Simulation summary

Crystal & System & Theory & Remark & 29Si isotropic hyperfine interaction at the main spin-bearing atom, charge state +1 [MHz] \\
\hline
Si vacancy near the interface of SiO2 on Si(001) under 1.5% biaxial tension & 7.6 Å into the Si from interface 1, at a site bonded to 4 Si & HSE & one site in one model; this method missed its lab check & -242.6 \\